First-principles data

Calculations on LaY₅W₄Sb₂O₂₄ (P2, no. 3) with r2SCAN meta-GGA yield a net magnetization of 0.00 μ_B/atom.
Calculations on ScTaW₂C₄ (P6₃mc, no. 186) with DFT (PBEsol) yield a net magnetization of 0.00 μ_B/atom.
With r2SCAN meta-GGA, we obtain for Li₂CdGeO₄ (I-42m, no. 121) a net magnetization of 0.00 μ_B/atom.
Calculations on LiHf₇Si₇Te₇ (C2/c, no. 15) with r2SCAN meta-GGA yield a net magnetization of 0.00 μ_B/atom.
Calculations on Ba₂FeO₄ (I4/mmm, no. 139) with r2SCAN meta-GGA (remark: the magnetic order is undecided) yield a net magnetization of 0.56 μ_B/atom.
Calculations on SrZrO₃ (R-3, no. 148) with r2SCAN meta-GGA yield a net magnetization of 0.00 μ_B/atom.
With r2SCAN meta-GGA, we obtain for CsK6Lu7Hf5O24 (P1) a net magnetization of 0.00 μ_B/atom.
Calculations on ScInI₆ (R3, no. 146) with r2SCAN meta-GGA yield a net magnetization of 0.00 μ_B/atom.
With r²SCAN+rVV10, we obtain for Sr4Bi2Te (I-42d) a net magnetization of 0.00 μ_B/atom.
Calculations on ZnBe₃Te₄ (P-43m, no. 215) with r2SCAN meta-GGA yield a net magnetization of 0.00 μ_B/atom.
Calculations on Hf2W3C5 (P63/mmc) with r2SCAN meta-GGA yield a net magnetization of 0.00 μ_B/atom.
With r2SCAN meta-GGA, we obtain for Ni₃Ge₂Si (P2₁/c, no. 14) a net magnetization of 0.00 μ_B/atom.
With r²SCAN+rVV10, we obtain for Li₂ZnOsO₆ (R3, no. 146) a net magnetization of 0.00 μ_B/atom.
Calculations on NaSrTaSiO₆ (F-43m, no. 216) with r2SCAN meta-GGA yield a net magnetization of 0.00 μ_B/atom.
With r2SCAN meta-GGA, we obtain for NiPt₅ (I4/mmm, no. 139) a net magnetization of 0.37 μ_B/atom.
With r2SCAN meta-GGA, we obtain for Rh6Sn5B2 (P-62m) a net magnetization of 0.00 μ_B/atom.